Calculated properties

[rev-vdW-DF2//r2SCAN+rVV10] pristine (100) surface of TiN, diethylzinc adsorbed on a full inhibitor layer of aniline (bound by aniline → C6H6N* + ½ H2; 4.5 per nm²), slab cell with a surface area of 1.78 nm² (remark: not checked against measurements): adsorption energy of the intact molecule, negative when bound = -0.38 eV
[ωB97M-V//r2SCAN+rVV10] amorphous HfO2 with 6.7×10¹⁴ OH/cm², (cyclopentadienyl)indium adsorbed on a full inhibitor layer of (dimethylamino)trimethylsilane (bound by SiMe3(NMe2) + H* → SiC3H9* + C2H7N; 2.5 per nm²), slab cell with a surface area of 1.19 nm² (remark: not checked against measurements; one patch of a glass that a learned potential made): adsorption energy of the intact molecule, negative when bound = -0.77 eV
[rev-vdW-DF2//r2SCAN+rVV10] bare W(110) surface, MoOF4 adsorbed on a full inhibitor layer of aniline (bound by aniline → C6H6N* + ½ H2; 2.7 per nm²), less one molecule per cell,, slab cell with a surface area of 1.48 nm² (remark: not checked against measurements): adsorption energy of the intact molecule, negative when bound = -3.85 eV
[r2SCAN+rVV10] bare Cu(111) surface, tetrakis(dimethylamido)hafnium adsorbed on a full inhibitor layer of butyltrihydroxysilane (bound by Si(nBu)(OH)3 → SiC4H11O3* + ½ H2; 5.4 per nm²), less one molecule per cell,, slab cell with a surface area of 1.48 nm² (remark: not checked against measurements; the reference layer relaxed to a lower form): adsorption energy of the intact molecule, negative when bound = -0.64 eV
[optB88-vdW//r2SCAN+rVV10] α-cristobalite SiO2(101) surface with a single-silanol density of 4.9 nm⁻², Mo(CO)6 adsorbed, slab cell with a surface area of 1.63 nm² (remark: not checked against measurements): adsorption energy of the intact molecule, negative when bound = -0.67 eV
[r2SCAN+rVV10] model native oxide of Mo: a-MoO3, 4.1 OH nm⁻², H2 adsorbed on a full inhibitor layer of butanethiol (bound by BuSH + OH* → C4H9S* + H2O; 4.1 per nm²), slab cell with a surface area of 1.46 nm² (remark: this method missed its lab check on layers' densities and losses; one patch of a glass that a learned potential made): adsorption energy of the intact molecule, negative when bound = -0.07 eV
[HSE06-D3(BJ)//r2SCAN+rVV10] wurtzite CoO(0001) with 5.7 bridging OH per nm² (a model of cobalt's native oxide), bis(tert-butylimido)bis(dimethylamido)molybdenum adsorbed, 1.40 nm² cell (remark: not checked against measurements): adsorption energy of the intact molecule, negative when bound = -1.63 eV
[r2SCAN+rVV10] bare Ru(0001) surface, (cyclopentadienyl)tris(dimethylamido)hafnium adsorbed on a full inhibitor layer of octylphosphonic acid (bound by OctPO3H2 → PC8H18O3* + ½ H2; 5.7 per nm²), less one molecule per cell,, slab cell with a surface area of 1.57 nm² (remark: not checked against measurements; the reference layer relaxed to a lower form): adsorption energy of the intact molecule, negative when bound = -0.74 eV
[HSE06-D3(BJ)//r2SCAN+rVV10] amorphous Al2O3 with 7.2×10¹⁴ OH/cm², MoCl5 adsorbed on a full inhibitor layer of FC6H4NH2 (bound by FC6H4NH2 + OH* → C6H5NF* + H2O; 3.6 per nm²), slab cell with a surface area of 1.11 nm² (remark: not checked against measurements; one patch of a glass that a learned potential made; the adsorbed precursor is ionized, so this holds only at about one per cell; the slab has a lower form): adsorption energy of the intact molecule, negative when bound = -1.40 eV